Simulation summary

Q: What does r²SCAN give for CoPdSi2Y (space group I-4m2)?
A: The shear modulus of elasticity is 81.5 GPa, the tensile modulus is 204 GPa, the Poisson's ratio σ is 0.25, the density is 6.45 g/cc, the bulk modulus B is 137 GPa and the universal anisotropy index (5G_V/GR + KV/KR − 6) is 0.08.